DFT results

Task: estimate the PBEsol result for Ca2AgAu3Ge2S8 (space group P2).
Answer: CBM effective mass 0.32 m_0

Q: What does LDA give for an O(C) center (5-fold site) in Hf2Al2Ti2C5 (space group R-3m) (1 out of 15) (remark: doubtful: it includes the strain energy of another functional's geometry)?
A: The substitution energy is -4.84 eV.

Task: estimate the HISS result for an In(Sb) center in chalcostibite copper antimony disulfide (1 out of 8).
Answer: computed max. energy gap near EF 1.399 eV and computed energy gap between occupied and unoccupied states 1.399 eV
Measurements on CuSbS2 (Pnma) find a band gap of 1.5 eV (direct, p-type).

Task: estimate the HSE06 result for TaTiCrC3 (space group Cm).
Answer: DOS within ~0.4 eV of EF 0.106 states/eV per atom and largest atomic spin magnetic moment 2.069 μB